At the HSE06 hybrid DFT level, the C–O complex (C_N–O_N) in aluminum nitride (charge -1, spin 1/2, about Cs symmetry, nucleus: N with 4 Al at 1.87 to 1.90 Å, 1.9 Å from the atom with the most spin, mean of 2 alike) (remark: this charge is never the stable one) shows an isotropic ¹⁴N hyperfine coupling a of 30.0 MHz, an axial ¹⁴N hyperfine coupling b (A∥ = a + 2b) of 1.92 MHz, a net spin on the atom (in its Voronoi cell) of 0.052 electrons, a net s spin on the atom (in its PAW sphere) of 0.010 electrons and a net p spin on the atom (in its PAW sphere) of 0.023 electrons.